Calculated properties

Q: What does HSE06 give for tetragonal Ti2MoGa (P4/mmm)?
A: The volume is 16 Å³ per atom.

Task: estimate the MACE-MPA-0 (machine-learned potential) result for tetragonal MoPt2 (I4/mmm) (remark: without LO-TO splitting).
Answer: highest optical phonon frequency at Γ 152 cm^-1

Task: estimate the HSE06 result for cubic Ta3Ga (Pm-3n).
Answer: volume 17 Å³ per atom

Q: What does PET-MAD-S 1.6 (machine-learned potential) give for monoclinic BaSr3AsSbBr2 (Pm)?
A: The aggregate shear-wave velocity V_S is 1.960 km/s and the Debye temperature Θ_D from the average sound velocity is 195.0 K.

Task: estimate the r²SCAN result for hexagonal LaRhP (P63/mmc) (remark: doubtful: the average over energy may be far from the value at the Fermi level itself, and can even change the other way).
Answer: density of states within about 0.2 eV of the Fermi energy 0.822 states/eV per atom

Task: estimate the MS2 result for orthorhombic Al4NP3 (Amm2) (remark: doubtful: the gap is so narrow that the bands may be crossed or inverted).
Answer: computed lowest direct band-gap energy E_dir 0.089 eV

Task: estimate the HSE06+BSE result for PbFCl-type SrFI (in the BaFI lattice).
Answer: n_BSE(589 nm) 2.020

Task: estimate the HSE06 result for Li2YLuSeS3 (Pm).
Answer: computed lowest direct band-gap energy E_dir 2.793 eV

Task: estimate the r²SCAN result for Y4N3 (I4/mmm).
Answer: a-axis lattice constant 4.917 angstrom, cell parameter along the c axis 9.833 angstrom, density ρ 5.556 g/cm³ and mean nearest-neighbour (NN) spacing 2.412 angstrom

Task: estimate the r2SCAN-L result for trigonal CdHgZn4Te6 (P3m1).
Answer: volume 31 Å³ per atom

Task: estimate the r²SCAN result for tetragonal VMoPd (P4/nmm).
Answer: volume 15 Å³ per atom

Q: What does OFR2 give for monoclinic Ag3SnF7 (Cm) (at 4 GPa)?
A: The computed E_g is 0.7 eV.